Relaxed structures from a DFT study of these cases:
- tetrakis(dimethylamido)hafnium adsorbed on a full inhibitor layer of (dimethylamino)dimethyl(3,3,3-trifluoropropyl)silane (bound by SiMe2(C2H4CF3)(NMe2) → SiC6H13NF3* + CH3*; 1.3 per nm²) on bare W(110)
- the reaction Hf(NMe2)4 → C8H23HfN4* + H* (by C-H scission; Hf(NMe2)4 = tetrakis(dimethylamido)hafnium) at a full inhibitor layer of (dimethylamino)dimethyl(3,3,3-trifluoropropyl)silane (bound by SiMe2(C2H4CF3)(NMe2) → SiC6H13NF3* + CH3*; 1.3 per nm²) on bare W(110)
- the reaction Hf(NMe2)4 → Hf(NMe2)3* + NMe2* (Hf(NMe2)4 = tetrakis(dimethylamido)hafnium) at a full inhibitor layer of (dimethylamino)dimethyl(3,3,3-trifluoropropyl)silane (bound by SiMe2(C2H4CF3)(NMe2) → SiC6H13NF3* + CH3*; 1.3 per nm²) on bare W(110)
- the reaction [C6H13F3NSi]* + Hf(NMe2)4 → NMe2* + [C6H13F3NSi]Hf(NMe2)3* (Hf(NMe2)4 = tetrakis(dimethylamido)hafnium) at a full inhibitor layer of (dimethylamino)dimethyl(3,3,3-trifluoropropyl)silane (bound by SiMe2(C2H4CF3)(NMe2) → SiC6H13NF3* + CH3*; 1.3 per nm²) on bare W(110)
- tetrakis(dimethylamido)hafnium adsorbed on a full inhibitor layer of (dimethylamino)dimethyl(3,3,3-trifluoropropyl)silane (bound by SiMe2(C2H4CF3)(NMe2) → SiC6H13NF3* + CH3*; 1.3 per nm²), less one molecule per cell, on bare W(110)
- the reaction Hf(NMe2)4 → C8H23HfN4* + H* (by C-H scission; Hf(NMe2)4 = tetrakis(dimethylamido)hafnium) at a full inhibitor layer of (dimethylamino)dimethyl(3,3,3-trifluoropropyl)silane (bound by SiMe2(C2H4CF3)(NMe2) → SiC6H13NF3* + CH3*; 1.3 per nm²), less one molecule per cell, on bare W(110)

They can include metastable forms and reference structures, such as a clean host or a free molecule. Learned potentials proposed many of the starting structures, and made any amorphous part.

A slab (C22F6H56HfN6Si2W84), relaxed in r2SCAN+rVV10 with the first 42 atoms held:
177
Lattice="12.9382 0 0 -5.9863 11.47 0 0 0 30" pbc="T T F"
W 3.862 0.273 6
W 11.586 0.819 6
W 6.373 1.365 6
W 1.159 1.912 6
W 8.883 2.458 6
W 3.669 3.004 6
W -1.545 3.55 6
W 6.179 4.096 6
W 0.965 4.643 6
W 8.69 5.189 6
W 3.476 5.735 6
W -1.738 6.281 6
W 5.986 6.827 6
W 0.772 7.374 6
W 8.497 7.92 6
W 3.283 8.466 6
W -1.931 9.012 6
W 5.793 9.558 6
W 0.579 10.104 6
W -4.635 10.651 6
W 3.09 11.197 6
W 0 0 8.235
W 7.724 0.546 8.235
W 2.51 1.092 8.235
W 10.235 1.639 8.235
W 5.021 2.185 8.235
W -0.193 2.731 8.235
W 7.531 3.277 8.235
W 2.317 3.823 8.235
W 10.042 4.37 8.235
W 4.828 4.916 8.235
W -0.386 5.462 8.235
W 7.338 6.008 8.235
W 2.124 6.554 8.235
W -3.09 7.101 8.235
W 4.635 7.647 8.235
W -0.579 8.193 8.235
W 7.145 8.739 8.235
W 1.931 9.285 8.235
W -3.283 9.832 8.235
W 4.441 10.378 8.235
W -0.772 10.924 8.235
W 3.865 0.257 10.469
W 11.576 0.828 10.47
W 6.38 1.377 10.471
W 1.161 1.906 10.47
W 8.889 2.461 10.472
W 3.67 3 10.452
W -1.54 3.562 10.474
W 6.192 4.103 10.469
W 0.959 4.64 10.484
W 8.686 5.174 10.494
W 3.472 5.731 10.466
W -1.729 6.295 10.499
W 5.99 6.834 10.464
W 0.774 7.363 10.504
W 8.508 7.915 10.465
W 3.294 8.469 10.469
W -1.928 8.999 10.482
W 5.79 9.571 10.465
W 0.562 10.089 10.478
W -4.637 10.646 10.467
W 3.077 11.194 10.458
W 7.753 0.493 12.602
W 2.53 1.102 12.616
W 10.228 1.609 12.621
W 5.025 2.157 12.588
W 2.359 3.837 12.645
W 4.828 4.915 12.581
W -3.128 7.128 12.632
W 4.616 7.616 12.628
W 7.103 8.758 12.622
W -3.365 9.839 12.644
W 4.47 10.359 12.645
W -0.757 10.932 12.61
W 0.031 0.045 12.691
W -0.22 2.776 12.693
W 9.993 4.391 12.661
W -0.366 5.448 12.722
W 7.296 6.02 12.693
W 2.113 6.586 12.683
W 1.945 9.256 12.665
W 7.518 3.251 12.76
W -0.617 8.19 12.81
H 11.941 1.375 13.746
C 5.408 8.909 14.326
H 2.43 2.791 14.395
C -4.241 11.33 14.359
C -0.159 3.779 14.708
H 2.427 4.622 14.715
H -0.283 4.955 14.675
H 6.678 6.684 14.711
H 6.46 8.927 14.723
H 4.936 9.832 14.749
H -3.813 10.358 14.728
Si 8.359 4.65 14.817
H 4.912 8.056 14.842
H -5.278 11.336 14.789
H 2.284 0.658 14.907
N 7.247 3.188 15.043
Si 1.334 8.281 14.972
H -0.43 10.583 15.01
H 5.445 4.294 15.134
N -0.505 8.455 15.12
H 5.252 2.524 15.191
H -1.106 3.491 15.164
C 2.2 3.615 15.183
H 7.19 1.128 15.37
H 8.819 1.816 15.388
C 7.361 6.161 15.413
C 5.878 3.371 15.53
H -2.003 9.884 15.486
C -0.922 9.785 15.591
C 7.788 1.99 15.696
N 0.884 3.491 15.671
H -2.351 5.02 15.693
H -0.883 6.471 15.722
H -2.304 7.525 15.685
H 1.738 10.693 15.685
H 3.791 6.233 15.758
H 8.046 6.922 15.788
H 10.962 0.324 15.9
H 2.972 3.454 15.938
C -1.237 7.476 15.934
H 1.359 5.896 15.966
C 2.038 9.712 16.038
H 3.129 9.7 16.013
C 9.728 4.527 16.145
H 10.014 3.479 16.241
H 6.703 5.826 16.221
C 1.761 6.877 16.216
C 3.249 6.778 16.539
H 5.844 3.398 16.626
H 3.712 7.765 16.618
H -0.649 9.936 16.645
H 2.951 0.663 16.705
H 6.824 10.148 16.655
H 10.872 1.85 16.787
H 7.73 2.067 16.787
C 11.157 0.795 16.877
H -1.112 7.685 17.006
H 1.233 7.21 17.119
H 1.72 9.59 17.082
N 12.541 0.681 17.289
H 4.311 1.518 17.45
Hf 0.635 2.42 17.476
C 9.562 5.133 17.541
H 9.16 6.149 17.513
C 6.936 10.781 17.549
H 10.472 0.346 17.613
C 3.345 1.03 17.657
C 3.545 6.109 17.849
F 3.075 4.84 17.91
H -4.96 10.725 17.87
H -2.4 5.18 18.03
F 7.395 4.315 18.091
F 4.876 6.032 18.076
H 0.499 5.375 18.231
H 3.553 0.148 18.282
N 2.413 1.93 18.304
H 6.314 10.332 18.337
C 8.691 4.35 18.477
F 9.088 3.063 18.593
N -0.283 3.541 18.897
F 3.008 6.766 18.898
C 0.046 4.936 19.122
H -0.848 5.527 19.373
H 3.886 2.869 19.493
C 2.916 2.362 19.594
F 8.707 4.875 19.719
H 11.667 1.936 19.829
C -0.989 2.972 20.032
H 0.752 5.065 19.956
H 2.221 3.059 20.064
H 3.058 1.508 20.271
H 11.034 3.532 20.259
H -0.366 2.985 20.939

A slab (C22F6H56HfN6Si2W84), relaxed in r2SCAN+rVV10 with the first 42 atoms held:
177
Lattice="12.9382 0 0 -5.9863 11.47 0 0 0 30" pbc="T T F"
W 3.862 0.273 6
W 11.586 0.819 6
W 6.373 1.365 6
W 1.159 1.912 6
W 8.883 2.458 6
W 3.669 3.004 6
W -1.545 3.55 6
W 6.179 4.096 6
W 0.965 4.643 6
W 8.69 5.189 6
W 3.476 5.735 6
W -1.738 6.281 6
W 5.986 6.827 6
W 0.772 7.374 6
W 8.497 7.92 6
W 3.283 8.466 6
W -1.931 9.012 6
W 5.793 9.558 6
W 0.579 10.104 6
W -4.635 10.651 6
W 3.09 11.197 6
W 0 0 8.235
W 7.724 0.546 8.235
W 2.51 1.092 8.235
W 10.235 1.639 8.235
W 5.021 2.185 8.235
W -0.193 2.731 8.235
W 7.531 3.277 8.235
W 2.317 3.823 8.235
W 10.042 4.37 8.235
W 4.828 4.916 8.235
W -0.386 5.462 8.235
W 7.338 6.008 8.235
W 2.124 6.554 8.235
W -3.09 7.101 8.235
W 4.635 7.647 8.235
W -0.579 8.193 8.235
W 7.145 8.739 8.235
W 1.931 9.285 8.235
W -3.283 9.832 8.235
W 4.441 10.378 8.235
W -0.772 10.924 8.235
W -1.534 3.543 10.448
W 3.489 5.723 10.435
W 3.871 0.278 10.482
W 11.581 0.818 10.472
W 6.391 1.381 10.472
W 1.15 1.888 10.501
W 8.882 2.465 10.464
W 3.663 2.986 10.474
W 6.184 4.09 10.477
W 0.963 4.651 10.465
W 8.67 5.177 10.475
W -1.734 6.29 10.477
W 5.99 6.841 10.47
W 0.773 7.388 10.483
W 8.499 7.919 10.467
W 3.286 8.462 10.478
W -1.935 9.017 10.463
W 5.806 9.571 10.485
W 0.57 10.086 10.487
W -4.627 10.655 10.487
W 3.086 11.198 10.456
W 7.74 0.533 12.586
W 10.245 1.583 12.606
W -0.214 2.787 12.644
W 2.301 3.866 12.596
W 10.011 4.413 12.647
W 4.81 4.939 12.586
W -0.421 5.456 12.634
W 7.307 5.998 12.648
W -3.108 7.116 12.601
W 4.618 7.61 12.635
W -3.312 9.852 12.639
W 4.471 10.335 12.624
W -0.767 10.906 12.589
W 4.978 2.233 12.685
W 2.117 6.555 12.665
W 7.138 8.813 12.67
W 1.949 9.293 12.707
W 0.091 0.079 12.816
W 2.547 1.056 12.761
W 7.501 3.244 12.791
W -0.592 8.181 12.763
C 11.813 1.617 14.302
C 5.376 8.866 14.31
H 12.115 0.49 14.542
N 3.741 1.819 14.451
H 10.719 1.52 14.599
H 2.266 3.383 14.675
H 7.072 6.559 14.732
H 6.434 8.858 14.706
H 2.312 10.23 14.682
Si 1.44 7.688 14.837
H 4.881 7.994 14.806
H 4.955 9.783 14.784
Si 8.804 4.556 14.877
H 5.104 0.3 14.958
N -0.38 7.934 15.039
H -0.715 2.268 15.081
N 7.515 3.227 15.066
C 3.136 2.925 15.203
H -0.693 5.843 15.157
H 8.908 1.653 15.298
H 5.871 4.531 15.319
C 4.252 0.822 15.409
C 7.842 6.109 15.408
H -2.126 6.83 15.445
C 2.169 9.378 15.396
H -0.302 9.992 15.419
H 7.219 1.182 15.468
H 3.835 3.72 15.455
C -1.049 6.772 15.625
H 8.577 6.897 15.558
H -1.89 9.265 15.636
H 3.499 0.078 15.681
C 7.948 1.971 15.694
H 5.568 2.83 15.669
H 3.883 5.961 15.749
C 6.291 3.63 15.766
C -0.819 9.112 15.789
H 3.166 9.19 15.789
H 0.563 3.453 15.861
Hf 0.678 0.018 16.077
H 2.68 2.543 16.121
H 1.557 9.804 16.193
H 4.619 1.3 16.327
H -2.07 4.717 16.272
H 1.476 5.65 16.295
H 7.288 5.956 16.34
H 8.136 8.621 16.271
C 9.9 4.247 16.432
C 1.926 6.64 16.385
H 10.101 3.174 16.487
C 3.427 6.511 16.58
H 3.911 7.489 16.611
H -0.861 6.711 16.706
H 8.022 2.079 16.786
H 6.479 3.804 16.833
H 3.851 11.424 16.832
H 11.028 1.27 16.909
C 0.491 3.171 16.913
H -0.61 8.99 16.862
N 5.871 10.793 16.871
H -3.199 8.385 16.954
N 0.717 1.755 17.121
H 6.186 8.706 17.108
C -4.149 8.916 17.096
N -3.975 10.35 17.1
C 10.807 0.259 17.252
H -0.501 3.461 17.277
H 1.478 7.131 17.26
H 1.223 3.769 17.47
H 4.559 9.271 17.484
C 5.624 9.532 17.544
H 9.147 5.814 17.747
C 9.301 4.731 17.75
F 3.473 4.547 17.933
C 3.846 5.845 17.858
H -2.042 10.343 17.942
H 8.329 4.274 17.954
F 5.199 5.858 17.992
H 8.345 8.549 18.034
H 3.047 0.383 18.144
C -3.038 10.767 18.123
H 10.688 0.305 18.344
C 0.626 1.487 18.561
H 5.868 9.584 18.617
H 0.653 0.416 18.775
C 10.16 4.438 18.948
F -1.574 5.051 18.878
H -0.309 1.885 18.969
F 3.35 6.455 18.952
H 1.458 1.961 19.099
F 10.407 3.113 19.087
H -3.357 10.433 19.121
F 9.583 4.847 20.095

A slab (C22F6H56HfN6Si2W84), relaxed in r2SCAN+rVV10 with the first 42 atoms held:
177
Lattice="12.9382 0 0 -5.9863 11.47 0 0 0 30" pbc="T T F"
W 3.862 0.273 6
W 11.586 0.819 6
W 6.373 1.365 6
W 1.159 1.912 6
W 8.883 2.458 6
W 3.669 3.004 6
W -1.545 3.55 6
W 6.179 4.096 6
W 0.965 4.643 6
W 8.69 5.189 6
W 3.476 5.735 6
W -1.738 6.281 6
W 5.986 6.827 6
W 0.772 7.374 6
W 8.497 7.92 6
W 3.283 8.466 6
W -1.931 9.012 6
W 5.793 9.558 6
W 0.579 10.104 6
W -4.635 10.651 6
W 3.09 11.197 6
W 0 0 8.235
W 7.724 0.546 8.235
W 2.51 1.092 8.235
W 10.235 1.639 8.235
W 5.021 2.185 8.235
W -0.193 2.731 8.235
W 7.531 3.277 8.235
W 2.317 3.823 8.235
W 10.042 4.37 8.235
W 4.828 4.916 8.235
W -0.386 5.462 8.235
W 7.338 6.008 8.235
W 2.124 6.554 8.235
W -3.09 7.101 8.235
W 4.635 7.647 8.235
W -0.579 8.193 8.235
W 7.145 8.739 8.235
W 1.931 9.285 8.235
W -3.283 9.832 8.235
W 4.441 10.378 8.235
W -0.772 10.924 8.235
W -1.536 3.541 10.448
W 3.483 5.728 10.445
W 3.869 0.279 10.481
W 11.58 0.817 10.476
W 6.391 1.381 10.472
W 1.15 1.888 10.502
W 8.879 2.464 10.468
W 3.662 2.989 10.473
W 6.183 4.09 10.478
W 0.96 4.651 10.464
W 8.671 5.176 10.476
W -1.734 6.29 10.479
W 5.991 6.84 10.468
W 0.775 7.379 10.48
W 8.501 7.919 10.467
W 3.29 8.469 10.471
W -1.932 9.014 10.465
W 5.808 9.571 10.485
W 0.568 10.089 10.48
W -4.626 10.656 10.487
W 3.089 11.203 10.452
W 7.748 0.512 12.592
W 10.243 1.582 12.611
W -0.215 2.787 12.645
W 2.303 3.873 12.593
W 10.012 4.41 12.647
W 4.819 4.938 12.591
W -0.422 5.462 12.627
W 7.307 5.997 12.648
W -3.103 7.116 12.603
W 4.624 7.612 12.631
W -3.307 9.85 12.638
W 4.451 10.33 12.637
W -0.76 10.9 12.585
W 4.978 2.232 12.68
W 2.119 6.565 12.669
W 7.137 8.814 12.667
W 1.954 9.271 12.656
W 0.087 0.081 12.815
W 2.546 1.055 12.757
W 7.5 3.241 12.795
W -0.585 8.182 12.788
C 11.81 1.612 14.306
C 5.374 8.871 14.312
N 3.735 1.829 14.443
H 12.109 0.488 14.548
H 10.716 1.522 14.606
H 2.232 3.368 14.639
H 7.073 6.574 14.728
H 6.433 8.876 14.706
H 4.884 8.007 14.819
H 4.943 9.791 14.777
Si 8.799 4.566 14.873
Si 1.438 7.846 14.88
H 5.101 0.328 14.99
H -0.715 2.266 15.082
N 7.505 3.243 15.072
N -0.391 7.973 15.07
C 3.128 2.951 15.165
H -0.65 5.876 15.188
H 8.886 1.657 15.312
H 5.866 4.554 15.309
C 4.24 0.848 15.422
H 3.817 3.765 15.378
C 7.844 6.125 15.403
H 1.827 10.348 15.394
H 7.194 1.208 15.503
H -2.111 6.828 15.454
H 8.581 6.912 15.548
H -0.309 10.025 15.49
C -1.035 6.795 15.65
H -1.918 9.313 15.611
H 3.49 0.098 15.688
C 7.933 1.991 15.713
H 5.556 2.859 15.683
H 4.031 6.062 15.696
C 6.282 3.658 15.768
C -0.858 9.147 15.813
C 2.099 9.383 15.822
H 0.545 3.476 15.85
H 1.659 5.509 15.854
H 3.186 9.356 15.854
Hf 0.68 0.05 16.088
H 2.689 2.597 16.103
C 1.963 6.505 16.174
H 8.151 8.651 16.247
H 4.584 1.34 16.34
H -2.068 4.726 16.254
H 7.292 5.976 16.337
C 9.902 4.26 16.424
H 10.098 3.187 16.484
C 3.45 6.523 16.503
H 3.822 7.542 16.619
H -0.865 6.741 16.735
H 8.016 2.112 16.802
H 6.471 3.845 16.833
H 11.037 1.303 16.935
C 0.49 3.204 16.907
H -0.702 9.003 16.892
H 1.727 9.341 16.854
N 5.875 10.824 16.878
H 3.856 11.461 16.886
H -3.195 8.414 16.954
N 0.729 1.791 17.124
H 1.388 6.756 17.076
H 6.191 8.736 17.1
C -4.15 8.938 17.087
N -3.981 10.374 17.11
C 10.822 0.293 17.283
H -0.5 3.488 17.28
H 1.223 3.817 17.446
H 4.577 9.301 17.524
C 5.643 9.56 17.555
C 9.311 4.756 17.742
H 9.162 5.839 17.732
F 3.55 4.52 17.802
C 3.826 5.844 17.788
H 8.338 4.304 17.952
F 5.159 5.956 18.02
H 8.33 8.559 18.012
H -2.052 10.362 17.961
C -3.049 10.784 18.14
H 3.035 0.399 18.167
H 10.73 0.339 18.378
C 0.644 1.53 18.565
H 5.92 9.609 18.62
H 0.668 0.46 18.784
C 10.172 4.467 18.939
F -1.559 5.073 18.862
F 3.204 6.379 18.857
H -0.289 1.934 18.974
H 1.478 2.004 19.099
F 10.412 3.142 19.088
H -3.372 10.443 19.135
F 9.601 4.887 20.084

A slab (C14F6H32N2Si2W84), relaxed in r2SCAN+rVV10 with the first 42 atoms held:
140
Lattice="12.9382 0 0 -5.9863 11.47 0 0 0 27.5" pbc="T T F"
W 3.862 0.273 6
W 11.586 0.819 6
W 6.373 1.365 6
W 1.159 1.912 6
W 8.883 2.458 6
W 3.669 3.004 6
W -1.545 3.55 6
W 6.179 4.096 6
W 0.965 4.643 6
W 8.69 5.189 6
W 3.476 5.735 6
W -1.738 6.281 6
W 5.986 6.827 6
W 0.772 7.374 6
W 8.497 7.92 6
W 3.283 8.466 6
W -1.931 9.012 6
W 5.793 9.558 6
W 0.579 10.104 6
W -4.635 10.651 6
W 3.09 11.197 6
W 0 0 8.235
W 7.724 0.546 8.235
W 2.51 1.092 8.235
W 10.235 1.639 8.235
W 5.021 2.185 8.235
W -0.193 2.731 8.235
W 7.531 3.277 8.235
W 2.317 3.823 8.235
W 10.042 4.37 8.235
W 4.828 4.916 8.235
W -0.386 5.462 8.235
W 7.338 6.008 8.235
W 2.124 6.554 8.235
W -3.09 7.101 8.235
W 4.635 7.647 8.235
W -0.579 8.193 8.235
W 7.145 8.739 8.235
W 1.931 9.285 8.235
W -3.283 9.832 8.235
W 4.441 10.378 8.235
W -0.772 10.924 8.235
W 3.871 0.271 10.463
W 11.586 0.822 10.484
W 6.382 1.387 10.473
W 1.162 1.913 10.472
W 8.888 2.458 10.474
W 3.678 3.004 10.478
W -1.542 3.559 10.463
W 6.184 4.108 10.485
W 0.975 4.644 10.473
W 8.69 5.172 10.466
W 3.479 5.739 10.483
W -1.734 6.299 10.468
W 5.979 6.834 10.471
W 0.767 7.363 10.485
W 8.5 7.916 10.46
W 3.275 8.466 10.482
W -1.935 9.015 10.473
W 5.792 9.56 10.469
W 0.569 10.087 10.475
W -4.632 10.652 10.482
W 3.086 11.205 10.46
W 7.731 0.528 12.6
W 10.246 1.617 12.621
W 5.007 2.183 12.607
W 2.335 3.859 12.603
W 10.072 4.365 12.599
W 7.351 5.99 12.643
W -3.109 7.091 12.598
W 4.637 7.652 12.619
W 1.912 9.302 12.598
W -3.307 9.833 12.619
W -0.796 10.947 12.605
W 0.013 0.015 12.652
W 2.507 1.12 12.68
W -0.163 2.739 12.672
W 4.838 4.923 12.717
W -0.37 5.445 12.661
W 2.132 6.582 12.739
W 7.147 8.771 12.66
W 4.465 10.393 12.671
W 7.545 3.247 12.777
W -0.603 8.227 12.775
C 0.752 1.25 14.368
C 5.404 8.878 14.369
H 0.259 2.192 14.734
H 2.922 6.981 14.711
H 6.475 8.934 14.722
H 1.801 1.313 14.77
H 4.958 9.837 14.754
H 4.111 4.623 14.87
Si 6.729 4.923 14.873
Si 0.289 6.564 14.869
H 0.265 0.443 14.957
H 4.947 8.079 14.982
N 7.471 3.238 15.06
N -0.551 8.202 15.051
H 5.643 2.18 15.296
H 9.458 3.967 15.266
H -2.452 7.28 15.269
H 1.171 9.42 15.292
C 2.09 6.801 15.444
H 7.104 1.215 15.522
H 9.271 2.223 15.474
H -2.44 9.04 15.476
C 4.958 4.833 15.562
H -0.367 10.232 15.573
C 6.656 2.198 15.707
C 8.809 3.193 15.683
C -1.885 8.12 15.681
C 0.175 9.291 15.721
H 0.865 3.85 15.793
H -1.43 5.179 16.008
H 4.74 5.799 16.023
H 2.397 5.908 15.988
H 8.695 5.932 15.968
H 7.361 7.048 15.964
H 2.16 7.667 16.107
C 7.623 6.006 16.169
H 4.872 4.052 16.323
C -0.436 5.52 16.308
F -1.332 2.737 16.69
C 0.433 4.324 16.682
H 6.603 2.366 16.792
H 8.75 3.329 16.77
H -1.8 7.984 16.766
H 0.26 9.095 16.799
H -0.57 6.162 17.186
H 1.263 4.617 17.328
C -0.319 3.255 17.424
C 7.339 5.676 17.634
F 0.486 2.22 17.749
H 7.385 4.604 17.841
H 6.348 6.02 17.941
F 9.596 5.892 18.316
F 8.356 7.667 18.423
F -0.864 3.707 18.568
C 8.336 6.325 18.556
F 8.073 6.058 19.85

A slab (C14F6H32N2Si2W84), relaxed in r2SCAN+rVV10 with the first 42 atoms held:
140
Lattice="12.9382 0 0 -5.9863 11.47 0 0 0 27.5" pbc="T T F"
W 3.862 0.273 6
W 11.586 0.819 6
W 6.373 1.365 6
W 1.159 1.912 6
W 8.883 2.458 6
W 3.669 3.004 6
W -1.545 3.55 6
W 6.179 4.096 6
W 0.965 4.643 6
W 8.69 5.189 6
W 3.476 5.735 6
W -1.738 6.281 6
W 5.986 6.827 6
W 0.772 7.374 6
W 8.497 7.92 6
W 3.283 8.466 6
W -1.931 9.012 6
W 5.793 9.558 6
W 0.579 10.104 6
W -4.635 10.651 6
W 3.09 11.197 6
W 0 0 8.235
W 7.724 0.546 8.235
W 2.51 1.092 8.235
W 10.235 1.639 8.235
W 5.021 2.185 8.235
W -0.193 2.731 8.235
W 7.531 3.277 8.235
W 2.317 3.823 8.235
W 10.042 4.37 8.235
W 4.828 4.916 8.235
W -0.386 5.462 8.235
W 7.338 6.008 8.235
W 2.124 6.554 8.235
W -3.09 7.101 8.235
W 4.635 7.647 8.235
W -0.579 8.193 8.235
W 7.145 8.739 8.235
W 1.931 9.285 8.235
W -3.283 9.832 8.235
W 4.441 10.378 8.235
W -0.772 10.924 8.235
W 3.483 5.732 10.449
W 3.877 0.273 10.472
W 11.593 0.823 10.474
W 6.384 1.378 10.484
W 1.16 1.914 10.478
W 8.896 2.445 10.459
W 3.669 2.991 10.47
W -1.554 3.558 10.465
W 6.173 4.101 10.455
W 0.96 4.641 10.471
W 8.681 5.178 10.476
W -1.73 6.293 10.473
W 5.991 6.838 10.474
W 0.775 7.386 10.482
W 8.5 7.916 10.463
W 3.285 8.468 10.486
W -1.934 9.017 10.471
W 5.794 9.563 10.472
W 0.575 10.092 10.496
W -4.625 10.652 10.483
W 3.079 11.196 10.474
W 7.713 0.548 12.639
W 10.228 1.637 12.632
W 5.009 2.198 12.64
W 2.341 3.869 12.62
W 10.049 4.372 12.621
W 4.821 4.939 12.598
W -0.374 5.435 12.62
W 7.334 5.992 12.646
W 2.125 6.552 12.648
W -3.127 7.091 12.601
W -3.304 9.828 12.624
W 4.5 10.397 12.635
W -0.796 10.948 12.621
W 0.029 0.027 12.653
W 2.511 1.115 12.682
W -0.153 2.743 12.669
W 7.525 3.31 12.697
W 4.637 7.641 12.65
W 7.154 8.771 12.66
W 1.934 9.278 12.723
W -0.619 8.193 12.762
C 5.401 8.93 14.345
C 0.763 1.277 14.382
H 0.304 2.239 14.749
H 6.447 8.978 14.749
H 4.946 9.886 14.727
H 2.422 10.068 14.723
H 1.818 1.327 14.771
Si 1.229 7.709 14.806
H 8.027 0.637 14.894
H 4.913 8.115 14.925
H 0.276 0.48 14.981
H 10.113 2.004 14.962
N -0.566 8.044 15.039
Si 7.362 3.661 15.293
H -0.98 5.971 15.27
H 6.998 6.829 15.326
H -0.486 10.151 15.288
H -2.387 7.039 15.392
C 2.101 9.271 15.442
H 5.139 2.505 15.635
C -1.326 6.937 15.646
H -2.062 9.407 15.611
C -0.982 9.281 15.728
H 4.985 4.242 15.752
H 2.828 6.203 15.809
C 7.843 1.036 15.943
H 1.259 5.459 15.921
H 9.003 5.476 15.861
H 3.032 8.95 15.916
C 9.753 2.398 15.963
C 5.634 3.402 16.022
H 10.149 3.411 16.045
H 6.773 0.965 16.132
N 8.33 2.366 16.068
C 1.786 6.401 16.087
H 1.489 9.803 16.17
C 8.034 5.165 16.263
C 7.099 6.363 16.316
H 8.39 0.352 16.599
H 6.096 6.083 16.65
H 10.224 1.757 16.716
H -1.232 6.959 16.739
H -0.743 9.23 16.799
F 8.78 7.94 16.904
H 5.668 3.336 17.115
H 8.202 4.787 17.279
C 7.567 7.444 17.25
F 6.715 8.497 17.263
C 1.719 6.812 17.558
H 2.061 7.836 17.724
H 0.707 6.736 17.96
F 3.902 6.049 18.069
F 2.279 4.633 18.314
C 2.597 5.938 18.416
F 7.674 7.019 18.523
F 2.513 6.268 19.719
